Compound; Symmetry; System; Method; Volume per atom [A^3/atom]
BaCaO2; P63/mmc; -; HISS; 16.8
monoclinic NaLi3B2F10; #12; -; DFT-PBEsol; 11.0
hexagonal Ag2SbTe; #187; -; DFT-r2SCAN; 24.5
orthorhombic GaAl2P3; #31; -; DFT-PBEsol; 20.4
tetragonal CdZn3Se4; #115; ε_biax = -0.75% in the (110) plane; Stillinger-Weber (force field); 23.7
rhombohedral CdZn4Se4Te; #160; at 1 GPa; DFT-PBEsol; 24.1
cubic VRu3; #221; -; DFT (LDA); 13.0
cubic ScPdCuZn; #216; -; LAK; 16.1